layered hexagonal (held flat) AlN with Ga on 4.17% of the cation sites and Lu on 4.17% of the cation sites, stress-free, one quasi-random Al44Ga2Lu2N48 cell by GGA-PBEsol (remark: not checked against measurements) => energy difference from the wurtzite phase, E − E_wurtzite 191.8 meV per formula unit
lone Cu atom adsorbed on Au(111) with both in-plane lattice constants expanded by 3% by RPBE (remark: not checked against measurements) => E_a for hopping along the fast-diffusion direction 0.078 eV, exchange diffusion barrier with a surface atom 0.237 eV
NH2/NH-terminated β-Si3N4(0001) (6.0 NH2 nm⁻², 6.0 NH nm⁻²), band of the Si-N stretch of NH2 bonded to Si (mixed with the motion of the slab's own bonds; 2 modes per cell) at the reacting site after the step N-H* + RuCp2 → N-Ru(C5H5)* + CpH, cell area 1.5 nm² by GGA-PBEsol (remark: not checked against measurements; the product may have lower forms) => integrated IR absorption intensity per cell, polarised along the surface normal 8.6 km/mol
intermediate 2 of the aqueous SiF3-NHSi(NH2)3 + HF2⁻ reaction (silicon nitride cluster model, Si–N cleavage), 3 further explicit waters, etchant at 1 mol/L, associative path; at this point: adduct by ωB97M-V/SMD//B3LYP-D4 => bond order (Wiberg) of the Si–N linkage to the departing fragment 0.56, intrinsic atomic orbital partial charge on the central silicon atom 1.95 e, q_IAO(leaving N) -1.17 e
reaction HfH(cyclo[CCHCHCHCH])Cp(NH)* → HfH(cyclo[CCHCHCHCH])(NH)* + (Cp)* on Hf/N-terminated HfN(100) by rev-vdW-DF2 (remark: this method puts whole depositions too far uphill) => surface reaction energy ΔE, each adsorbate in its own cell 0.08 eV
clean (001) face of HfO2 in the monoclinic phase, C atom (bonded to 2 H and C, and to Hf of the surface) of intact adsorbed C2H4, areal coverage of 0.95 per square nanometer by r2SCAN+rVV10 (remark: the surface is metastable, as it has a lower form; a bond of the surface opens) => d(C–H) 1.10 Å, bonded C–C distance 1.52 Å, C–Hf bond length to the surface 2.28 Å, height h above the top non-H atom of the adsorbate-free slab 0.8 Å
amorphous In-Ga oxide (In:Ga = 2:1), H atom (of a hydroxyl; nearest O at 0.981 and 1.80 Å; its O has In at 2.09 Å (which has 5 O), In at 2.12 Å (6 O)) at an O vacancy holding two H (charge +2; as one H on metal and a hydroxyl; the missing O was bonded to 2 In and 2 Ga; nearest metals Ga at 1.9 Å, In at 2.2 Å, In at 2.3 Å, Ga at 3.3 Å and Ga at 3.5 Å) by HSE06 on r2SCAN geometries (remark: such values missed their lab check, which had only other elements; a learned potential made the glass) => nuclear quadrupole coupling constant C_Q of ²H 0.243 MHz, quadrupole asymmetry parameter η 0.07
(0001)-oriented α-Al2O3 with a hydroxylated surface (15.3 bridging OH sites/nm²), band of the Mo-O stretch of O bonded to Al and Mo (one mode per cell) at the reacting site after the step O-MoF5* + H2O → O-MoF4(OH)* + HF (earlier: MoF6 binds at O-H and loses F as HF), cell area 1.4 nm² by r2SCAN+rVV10 (remark: not checked against measurements; the product may have lower forms) => integrated IR absorption intensity per cell, polarised along the surface normal 150 km/mol
O3 adsorbed on the (0001) surface of ruthenium precovered with 1.3 dmbd per nm², 1.59 nm² cell, dmbd: 2,3-dimethylbutadiene by RPBE//rev-vdW-DF2 (remark: the same calculation in rev-vdW-DF2 missed its lab check on clean surfaces; includes a transfer of charge that depends on the cell, and is probably overstated; an adsorbed state may be short-lived; only a state on top of the layer, and a chemisorbed one may have been missed; it may split as it lands) => E_ad (negative = bound) -0.40 eV
a shorted capacitor of polar (Pca21) Hf0.5Zr0.5O2 (111) between Ir(111) electrodes, 6 cation planes thick, ordered alloy, fcc Ir strained to fit the film, abrupt single-domain model, polarization counted from cubic fluorite, with 1/2 N added for each outermost cation at its top interface, polarized away from the top interface by LDA on r2SCAN+rVV10 geometries (remark: not checked against measurements; includes any change in the interface's reconstruction) => uncorrected N incorporation energy at the stoichiometric interface, referenced to N2 at 0 K 0.01 eV per N added
elementary step CH2CHCHC* + * → CHCHCHC* + H* on Rh(100) by harmonic transition-state theory on rev-vdW-DF2 (remark: this method missed its lab check on barriers) => decadic logarithm of the forward rate coefficient in s⁻¹ at 200 °C 10.3, decadic logarithm of the forward rate coefficient in s⁻¹ at 300 °C 10.8, decadic logarithm of the forward rate coefficient in s⁻¹ at 400 °C 11.2, log10 k_b (s⁻¹ per site, unit coverages) at 300 °C 8.2
Si(100)-(2×1), with one H on each dimer atom, one impact of a neutral 25 eV Kr atom, incident along the normal, on a line that passes 1.92 Å from Si 1.2 Å below the top and 0.14 Å from Si 2.5 Å below the top, slab at 0 K by r2SCAN molecular dynamics (remark: the slab is thin for this impact; one trajectory, not a mean) => maximum depth d_max of Kr below the topmost host atom (negative above it) 3.87 Å
amorphous InGaZnO4 quenched at 3 K/ps, In atom (neighbours O at 2.17, 2.17, 2.20, 2.23 and 2.34 Å; H at 1.93 Å; nearest metal Ga at 3.05 Å; 1.93 Å from the defect) at an O vacancy holding two H (charge +2; as one H on metal and a hydroxyl; the missing O was bonded to 2 In and 2 Zn; nearest metals In at 2.1 Å, In at 2.1 Å, Zn at 2.2 Å, Zn at 2.5 Å and Ga at 3.4 Å) by r²SCAN (remark: not checked against measurements; a learned potential made the glass; without the cell's charged background, about 0.2 eV higher per unit of positive charge; with the core hole its sign may differ) => In 1s binding energy shift in the initial-state approximation, relative to the In mean in the pristine film 0.74 eV, initial-state ΔBE(In 1s) vs. the same atom without the defect 0.41 eV
Si-doped Σ13 (510)[001] symmetric tilt grain boundary in fcc Cu, solute coverage of one atom per 0.98 nm² by r²SCAN (remark: only its sign was checked against measurements) => change in Griffith work of interfacial separation per solute atom (Rice-Wang, negative if embrittling), solute kept at the site where cleavage finds it -0.08 eV, change in ideal work of separation per area, solute remaining where cleavage leaves it -0.01 J/m^2
Ti adatom on Ti(0001), 1.5% biaxial tension by GGA-PBEsol (remark: not checked against measurements) => E_a for hopping along the fast-diffusion direction 0.093 eV
the reaction MoO2(acac)2* + O* → MoO2(CH3C(O)CHC(CH2)O)(acac)* + OH* on Mo(321), acac: acetylacetonate by rev-vdW-DF2 (remark: the barrier may be far too high, as the path may not begin at the reactant's lowest pose) => rigid-slab imaginary frequency at the first-order saddle point, given as a positive number 1260 cm⁻¹, Bader charge on the adsorbate in the transition state (net) -4.56 e